We ran HSE06+BSE on rhombohedral lanthanum aluminium oxide (space group R-3c) (uniaxial strain ε = +0.8% along [0001]) and found that its refractive index at 589 nm including excitonic effects is 2.151. Experimentally, unstrained LaAlO3 (R-3c) has a refractive index of 2 (single crystal, at 611 nm). When HfNbSnC (space group P-3m1) is calculated with PBEsol, the minimum optical phonon frequency ω_min at the Γ point (imaginary modes negative) is 64.77 cm^-1, the basal-plane ρe-ph at room temperature is 13.08 uOhm cm, the phonon contribution to the c-axis resistivity at room temperature is 56.11 uOhm cm, the e-ph coupling constant is 0.353 and the electron MFP at room temperature is 9.275 nm. We ran r²SCAN+D3(BJ) on Zn3BeSeTeS2 (space group Pmm2) and found that its volume per atom is 20.6 Å^3/atom. We ran r2SCAN on Ti3ZrS8 (space group R-3m) and found that its formation enthalpy is -1.58 eV atom⁻¹.